Computed values

| compound | symmetry | system | method | remark | transverse orbital magnetoresistance Δρ/ρ (averaged over three axes, with field times mean free path at 100 T nm) [%] | transverse orbital magnetoresistance Δρ/ρ (averaged over three axes, with field times mean free path at 1000 T nm) [%] | longitudinal orbital magnetoresistance Δρ/ρ (averaged over three axes, with field times mean free path at 100 T nm) [%] | longitudinal orbital magnetoresistance Δρ/ρ (averaged over three axes, with field times mean free path at 1000 T nm) [%] |
|---|---|---|---|---|---|---|---|---|
| NiZrSb | #62 | geometry optimized at the r²SCAN level, axis convention b < a < c | r2SCAN + Boltzmann transport with a constant mean free path | not checked against measurements | 1.4 | 42 | 0.83 | 23 |